DFT results

Formula; System; Functional; Remark; ⁷¹Ga NMR quadrupolar coupling parameter C_Q [MHz]
amorphous InGaZnO4 quenched at 270 K/ps; "Ga atom (bonded to 4 O; 3.40 Å from the defect) at an O vacancy holding one H (charge +1; as H on metal; the missing O was bonded to 1 In and 3 Zn; nearest metals Zn at 1.9 Å, Zn at 2.3 Å, In at 2.6 Å, Zn at 2.9 Å and Ga at 3.2 Å)"; LAK on r2SCAN geometries; "such values missed their lab check; a learned potential made the glass; includes a lasting rearrangement of the glass"; 32.0